r2SCAN run on LiNbO3-type lithium tantalate, Ag replacing Li (Ag_Li) finished: d_NN(Ag–O) at q = +4 = 2.01 Å, magnitude of the Ag displacement from its lattice site for defect charge +4 = 0.25 Å, d_NN(Ag–O) at q = +3 = 2.04 Å, magnitude of the Ag displacement from its lattice site for defect charge +3 = 0.18 Å, d_NN(Ag–O) at q = +2 = 2.13 Å, magnitude of the Ag displacement from its lattice site for defect charge +2 = 0.09 Å
HSE06 run on zircon-type ZrSiO4, Ag replacing Si (Ag_Si) finished: d_NN(Ag–O) at q = -1 = 1.86 Å, magnitude of the Ag displacement from its lattice site for defect charge -1 = 0.60 Å, d_NN(Ag–O) at q = -2 = 1.91 Å, magnitude of the Ag displacement from its lattice site for defect charge -2 = 0.64 Å, d_NN(Ag–O) at q = -3 = 1.99 Å, magnitude of the Ag displacement from its lattice site for defect charge -3 = 0.86 Å
r2SCAN run on tetragonal BaTiO3 (P4mm), Ag on Ti's site (remark: the perfect host is probably unstable at 0 K) finished: d_NN(Ag–O) at q = +1 = 2.02 Å, magnitude of the Ag displacement from its lattice site for defect charge +1 = 0.14 Å, d_NN(Ag–O) at q = 0 = 2.01 Å, magnitude of the Ag displacement from its lattice site for defect charge 0 = 0.10 Å, d_NN(Ag–O) at q = -2 = 2.13 Å, magnitude of the Ag displacement from its lattice site for defect charge -2 = 0.10 Å
HSE06 run on HfSiO4 (I41/amd), interstitial Ag finished: d_NN(Ag–O) at q = +3 = 1.92 Å, d_NN(Ag–O) at q = +2 = 2.00 Å, d_NN(Ag–O) at q = +1 = 2.13 Å, d_NN(Ag–O) at q = -1 = 2.23 Å
r2SCAN run on rutile GeO2 (P42/mnm), interstitial Ag finished: d_NN(Ag–O) at q = +3 = 1.88 Å, d_NN(Ag–O) at q = +2 = 1.96 Å, d_NN(Ag–O) at q = +1 = 2.10 Å